{"formula": "TaSeS", "sg": "P63mc", "xc": "r2SCAN+D4", "resistivity times mean free path, along the worst axis [10⁻¹⁶ Ω m²]": 123.5, "mean plasma frequency within the layers [eV]": 2.45}